Computed values

alpha-Al₂O₃ (R-3c, No. 167), Na replacing Al, charge +1, spin 3/2, about C3 symmetry, nucleus: Na with 6 O at 2.12 to 2.23 Å, part of the defect, 2.12 Å from the atom with the most spin; DD-PBE0 on HSE06 geometries (remark: the ground state is unsure; the isotropic part lacks core polarization); a_iso(²³Na): 13.8 MHz; anisotropic ²³Na hyperfine constant b (A∥ = a + 2b): -1.12 MHz